Calculated properties

## Ba1 Br1 Se1 (Immm)
SevenNet-0 (machine-learned potential) results
bulk modulus: 22 GPa

## Ru1 Ta2 W1 (F-43m)
PET-OMAD-S (machine-learned potential) results
bulk modulus: 247 GPa

## Mn3FeAl4 (P4/mmm)
SevenNet-0 (machine-learned potential) results
bulk modulus: 146 GPa

## Mo2 Si6 W1 (C222)
DFT-PBEsol results
bulk modulus: 226 GPa

## ordered Zn2SbI0.5Br0.5 (I-4)
PET-OMAD-S (machine-learned potential) results
bulk modulus: 34 GPa

## InAl2NAs2 (Imm2)
PET-MAD-S 1.6 (machine-learned potential) results
bulk modulus: 85 GPa

## Be1 Ge1 Hg1 Se4 (I-4)
DFT-PBEsol results
bulk modulus: 43 GPa

## As1 B3 P1 Sb1 (P3m1)
PET-MAD-S 1.6 (machine-learned potential) results
bulk modulus: 134 GPa

## Ba1 Cu1 Sn3 (I4mm)
DFT-PBEsol results
bulk modulus: 56 GPa

## Al4 B1 Ga1 N6 (Cm)
PET-OMAD-S (machine-learned potential) results
bulk modulus: 213 GPa

## ScPtPdIn (F-43m)
DFT-PBEsol results
bulk modulus: 150 GPa

## Al1 Ba2 Si1 (R3m)
DFT-PBEsol results
bulk modulus: 23 GPa

## Ca2 P1 Rh3 (R-3m)
hybrid DFT (HSE06) results
bulk modulus: 134 GPa

## Sc2Pt2BiSb (P-4m2)
DFT (r2SCAN) results
bulk modulus: 117 GPa

## As1 Ba1 Cd1 H1 (P4/nmm)
DFT (r2SCAN) results
bulk modulus: 40 GPa

## Ag2 Sn1 Te3 (Imm2)
PET-OMat-S (machine-learned potential) results
bulk modulus: 36 GPa

## Ga1 Ir2 Ni1 (P4/mmm)
DFT-PBEsol results
bulk modulus: 277 GPa

## cubic LiZnSb
DFT-PBEsol results
bulk modulus: 47 GPa

## As4 Pd1 Pt3 Sr4 (C2)
DFT-PBEsol results
bulk modulus: 85 GPa

## B1 Br1 O3 Sn2 (P321)
PET-OMAD-S (machine-learned potential) results
bulk modulus: 37 GPa

## Ba1 S3 Sn1 (R-3c)
DFT-PBEsol results
bulk modulus: 63 GPa

## C1 Si1 Sn6 (P3m1)
hybrid DFT (HSE06) results
bulk modulus: 55 GPa

## Ge4 Pd1 Pt1 (P4/mmm)
DFT-PBEsol results
bulk modulus: 121 GPa

## Ag1 Al3 Ti1 (P3m1)
PET-MAD-S 1.6 (machine-learned potential) results
bulk modulus: 98 GPa